ordered Sn0.5Si0.4Ge0.1 [Cm] by AM05 → electronic DOS in a window of about ±0.4 eV centered on the Fermi energy 0.086 states/eV per atom
zinc-blende HgSe [F-43m], Cr substituting for Hg, 1 in 16 by HSE06 (remark: doubtful: the moment doesn't fit the electron count, so bands are partly filled on this k-mesh) → calculated occupied-unoccupied gap 0.000 eV, net spin magnetic moment per cell 3.75 μ_B, largest local magnetic moment (spin contribution) 3.650 μ_B
AsI6Li2Tl, (11-20)-oriented slab, thickness: approx. 11 Å, indexing: ordered cell, substitution: Br for outermost I by HSE06 (remark: doubtful: a label or description may not fit the structure that was computed) → ionization energy 6.6 eV
Ca3IrSn3 [P-1], neutral Ca interstitial, 28-atom cell by HSE06 → electronic DOS in a window of about ±0.4 eV centered on the Fermi energy 0.292 states/eV per atom
Cd4Sn5GeO16 [P-1], neutral O vacancy (site 8 of 8), 26-atom cell by LDA → calculated largest eigenvalue gap in the neighborhood of the Fermi level 0.881 eV, calculated occupied-unoccupied gap 0.881 eV
CsNO3Os(010) surface [Pnma], 10.9 Å slab by HSE06 → ionization energy 7.8 eV
CuNbPd6 [P4/mmm], substitutional Co on the Cu site, 1 out of 4 by r2SCAN → substitution energy E_sub 0.3 eV
PtS6Sn2 [C2/m], freestanding sheet, 2-layer stack by r2SCAN+rVV10 → conduction band minimum below the vacuum level 4.9 eV
MgNiSi [I4/mmm], neutral antisite Si on the Mg sublattice, 30-atom supercell, elemental reference states by BEEF-vdW (remark: doubtful: it includes the strain energy of another functional's geometry) → energy of formation 0.8 eV
CaGeO3 perovskite(001) surface [Pnma], 7.9 Å slab by HISS (remark: doubtful: it includes the strain energy of another functional's geometry) → specific surface energy 1.3 J m⁻²
CoCu8 [I4/mmm] by r2SCAN → lattice parameter a 7.589 Å, lattice constant c 3.587 Å, density ρ 9.119 g/cm3, mean NN distance 2.529 Å, minimum atomic pair distance r_min 2.529 Å
Nb3Ta4 [R-3m] by PET-OMAD-S (machine-learned potential) → polycrystalline shear modulus in the Voigt-Reuss-Hill approximation 20.16 GPa, polycrystalline Young's modulus (Hill) 58.07 GPa, C11 188.0 GPa, C12 149.0 GPa, C13 147.6 GPa, C33 188.9 GPa
AgY5(110) surface [P4/mmm], 10.0 Å slab by r2SCAN+D3(BJ)+SOC → work function Φ 2.8 eV
BaMg3(110) surface [Fm-3m], 16.5 Å slab by N12-SX → calculated band gap 0.0 eV
AsRhSr [P63/mmc] by r2SCAN → lattice parameter a 4.180 Å, lattice constant c 9.172 Å, density ρ 6.351 g/cm3, mean NN distance 2.719 Å, minimum atomic pair distance r_min 2.413 Å
Hf2Zn [I4/mmm], substitutional Ti on the Hf site, 1 out of 18 by PBEsol → substitution energy E_sub 0.1 eV
Al3Ga3InSb7 [Imm2] by AM05 → calculated largest eigenvalue gap in the neighborhood of the Fermi level 0.361 eV, calculated occupied-unoccupied gap 0.361 eV
Ag5Ba6Pd [Cmmm] by MACE-MPA-0 (machine-learned potential) → minimum optical phonon frequency ω_min at the Γ point (imaginary modes negative) 30.00 1/cm
P2Se [P21/m], substitutional I on the Se site, 1 out of 8 by PET-OMat-S+D3(BJ) (machine-learned potential) → substitution energy E_sub 0.3 eV
LaO2(010) surface [Amm2], 5.6 Å slab by PBEsol → conduction band minimum below the vacuum level 2.5 eV
YRh3P [I4mm], (100) surface, 5.9 Å film by r2SCAN+SOC → electronic DOS in a window of about ±0.2 eV centered on the Fermi energy 0.578 states/eV per atom
CrH6K2Na [Fm-3m] by r2SCAN → largest local magnetic moment (spin contribution) 3.024 μ_B
Au8Cu2Mn [C2/m] by r2SCAN → average volume per atom 16 Å^3/atom
Ca2AlGeP [P21/m] by PET-OMat-S+D3(BJ) (machine-learned potential) → formation energy per atom -0.8 eV per atom
NaPt3O4 [Pm-3n], Sn substituting for Pt, 1 in 12 by r2SCAN → lattice parameter a 5.729 Å, mean dopant–neighbour distance over the 4 closest atoms 2.077 Å, volume change per atom 1.555 %
AlAu2La2 [P4/mbm] by SevenNet-l3i5 (machine-learned potential) (remark: doubtful: it relaxed to a cell whose proportions differ from the given one's by over 8%) → polycrystalline shear modulus in the Voigt-Reuss-Hill approximation 7.76 GPa, polycrystalline Young's modulus (Hill) 22.32 GPa, C11 58.26 GPa, C12 56.34 GPa, C13 60.23 GPa, C33 86.07 GPa
CN3Nb4Ta4 [P3m1], neutral antisite C on the N sublattice (site 3 of 3), 48-atom supercell, elemental reference states by r2SCAN → energy of formation 0.5 eV
Pd2Sn [P-62m] by r2SCAN (remark: doubtful) → electronic DOS in a window of about ±0.2 eV centered on the Fermi energy 0.276 states/eV per atom
CaCu11Si [P-1], neutral Cu vacancy (next to 8 Cu and 2 Si), supercell size: 26 atoms by PBEsol → electronic DOS in a window of about ±0.4 eV centered on the Fermi energy 0.342 states/eV per atom
O4Sn2Ti [P42/mbc], substitutional Ga on the Sn site, 1 out of 8 by r2SCAN → net spin magnetic moment per cell 1 μ_B, largest local magnetic moment (spin contribution) 0.144 μ_B
Mg3SSe2 [Cm] by PBEsol+D3(BJ) → average volume per atom 25 Å^3/atom
InGaP2 [R-3m], Cd substituting for In, 1 in 8 by LDA (remark: doubtful: the moment doesn't fit the electron count, so bands are partly filled on this k-mesh) → net spin magnetic moment per cell 0.534 μ_B, largest local magnetic moment (spin contribution) 0.039 μ_B